First-principles data

[RPBE on r²SCAN+rVV10 geometries] ferroelectric Pca2_1 Hf0.5Zr0.5O2(001) film sandwiched between Ti-terminated TiN(111) electrodes under short-circuit conditions, 8 cation planes thick, ordered alloy, rock-salt TiN strained to fit the film, abrupt single-domain model, polarization counted from cubic fluorite, polarized from bottom to top, with one added O atom between cation planes 3 and 4 from the bottom, one per 79 Å², neutral cell (remark: not checked against measurements; the film became distorted at an interface): energy to add one O relative to O2 at 0 K, uncorrected = -2.26 eV